## hydroxylated m-ZrO2(-111) slab with 4.5 bridge-bonded OH per nm² of surface, surface Zr atom (bonded to 7 O; 1.5 Å below the adsorbate-free surface's top heavy atom) beside reacted benzotriazole (split into C6H4N3 (on Zr) and H (on O)), 0.75 nm⁻² coverage
r2SCAN ΔSCF on r2SCAN+rVV10 geometries results
remark: its lab check passed, but had no case like this; other products may be lower; less sure for a transition metal in a compound
XPS chemical shift of Zr 3d5/2 from the substrate component: -0.24 eV
initial-state component of the Zr 3d5/2 binding energy shift with respect to the substrate line: -0.36 eV
Zr 3d5/2 XPS shift due to final-state effects, measured from the substrate's own peak: 0.12 eV